the NbCoRu (11-20) surface [P6₃/mmc] was studied in the study of adsorption in HSE06 (starting from r2SCAN's structures), where its HSE06 adsorption energy of O equals -1.975 eV.